Simulation summary

When a Cd-on-In substitution (Cd_In) in hexagonal InGaTe2 (indium gallium telluride) (P-6m2) (1 in 8) is calculated with PBE+D3(BJ), the substitutional energy is 0.32 eV.
When a Li-on-Mg substitution (Li_Mg) in C15b Laves phase SnCu4Mg (1 in 4) is calculated with PBE, the substitutional energy is 0.02 eV.